Calculated properties

compound & case & theory & remark & share of the conduction band edge on Mn [%] & spin splitting of the conduction band edge (minority minus majority) [eV] \\
\hline
4H-SiC:Mn (P63mc, 1.56% of Si sites, [Mn] = 7.6×10²⁰ cm⁻³) & charge-neutral periodic doping, quasicubic site bonded to 4 carbon atoms, cell fixed to the undoped r2SCAN lattice, dopant site symmetry 3m, no spin-orbit interaction & TASK on r²SCAN geometries & not checked against measurements; another form is close in energy, and other methods may prefer it & 12 & -0.119 \\